{"compound": "C9H5N", "space_group": "P-1, No. 2", "method": "AK13", "remark": "doubtful", "mean electron mass [m_e]": 4.57}
{"compound": "InGeP", "space_group": "P63mc", "system": "-4.5% biaxial strain in the (11-20) plane, other dimensions held", "method": "DFT-PBEsol", "remark": "doubtful", "energy relative to the unstrained cell [meV/atom]": 31.82}